harmonic transition-state theory on optB88-vdW//rev-vdW-DF2 gives the reaction SiHCl3* → SiHCl2* + Cl* on Si/Ti-terminated Ti5Si3(0001) (remark: the same calculation in rev-vdW-DF2 missed its lab check on barriers; the saddle has no imaginary mode on a rigid slab; the program warned about an electronic state; the barrier may be too low, as DFT didn't follow the whole path; it probably has a faster way to split) a log10 of the reaction probability per collision from the gas (300 °C) of 0.0.

harmonic transition-state theory on rev-vdW-DF2 predicts that dissociation of adsorbed CO$_{2}$ into CO* and O* on the Ni/Si-terminated (111) surface of NiSi at a CO precoverage of 8.6 nm⁻² (in-plane cell area 1.16 nm²) (remark: this method missed its lab check on clean surfaces' barriers; any barrier to entering the layer is left out) has a log10 of the reaction probability per collision from the gas (300 °C, if the layer doesn't block it) of -3.7.

harmonic transition-state theory on RPBE//rev-vdW-DF2 gives the reaction Mo((CH3)3CN)2(N(CH3)2)2* → Mo((CH3)3CN)2(CH3NCH2)(N(CH3)2)* + H* on Si-terminated tetragonal MoSi2(112) precovered with 4.8 H per nm² (in-plane cell area 1.65 nm²) (remark: the barrier may be far too high, as the path may not begin at the reactant's lowest pose; the surface itself rearranges; the layer rearranges into a higher form than its reference, and a lower one may exist; may be too fast, as any rise to the separated fragments isn't counted) a log10 of the reaction probability per collision from the gas (300 °C, if the layer doesn't block it) of -32.7.

harmonic transition-state theory on RPBE//rev-vdW-DF2 predicts that Si$_{2}$Cl$_{6}$* → SiCl$_{2}$SiCl$_{3}$* + Cl* on Si-terminated NiSi$_{2}$(111) with 15.6 Si/nm² preadsorbed (in-plane cell area 1.15 nm²) (remark: may be too fast, as any rise to the separated fragments isn't counted) has a log10 of the reaction probability per collision from the gas (300 °C) of -18.2.